Computed values

## CaCdS2O8 (space group Amm2)
DFT-PBEsol results
E_f: -1.89 eV per atom

## Ti2GeO2 (space group I-4m2)
DFT (LDA) results
E_f: -1.77 eV per atom

## VGe2As (space group R3m)
r2SCAN+rVV10 results
remark: doubtful: it includes the strain energy of another functional's geometry
E_f: 0.12 eV per atom

## YMnTlO4 (space group P4/nmm)
PBE+U results
E_f: -2.37 eV per atom

## SiCO4 (space group C2)
MACE-MPA-0+D3(BJ) (machine-learned potential) results
E_f: -2.06 eV per atom

## GeBiGaSe4 (space group I-4m2)
DFT-PBE results
remark: doubtful: it includes the strain energy of another functional's geometry
E_f: -0.19 eV per atom

## LaAl3C3 (space group P6_3/mmc)
PET-MAD-S 1.6 (machine-learned potential) results
E_f: -0.31 eV per atom

## VSnS4 (space group P3m1)
MACE-MPA-0 (machine-learned potential) results
remark: doubtful: it includes the strain energy of another functional's geometry
E_f: -0.50 eV per atom